Calculated properties

Within LDA, V_S^{0} (site 3 of 4) in TlCr5S8 (C2/m) (relative to the pure elements, supercell of 28 atoms) (remark: not the ground state; doubtful: it includes the strain energy of another functional's geometry) is found to have a formation enthalpy of 3.04 eV.
Within r²SCAN, a neutral Cl vacancy (next to 3 Cd) in a sheet of MgCd2Cl6 (27-atom cell) is found to have a net spin magnetisation per cell of 1 Bohr magnetons and a largest local spin magnetic moment μ_spin of 0.130 Bohr magnetons.
Within PBEsol, Rh substituting for Al (site 2 of 2) in D022 VAl3 (I4/mmm) (1 in 27) is found to have a DOS within ~0.4 eV of EF of 0.485 states/eV per atom.
A neutral Mn-on-Sn antisite in ZnMn2SnO6 (R3) (40-atom cell) was studied in BLYP, where its net spin magnetisation per cell equals 35 Bohr magnetons and its largest local spin magnetic moment μ_spin equals 4.185 Bohr magnetons.
Within N12, NiAg2Cu5 (R3m) is found to have a DOS within ~0.4 eV of EF of 0.467 states/eV per atom, a spin polarization near EF of -9.14 % and a largest local spin magnetic moment μ_spin of 0.166 Bohr magnetons.
USOCl2 (R3m) was studied in rVV10, where its volume equals 24.0 Å3/atom.
a (100)-oriented Ir4Ni surface (I4/m) (slab thickness = 8.9 Å) was studied in r²SCAN, where its vacuum work function equals 5.02 eV.
Within LDA, a (001)-oriented LaPb surface (I4_1/amd) (slab thickness = 22.1 Å) is found to have a calculated electronic band gap of 0.00 eV.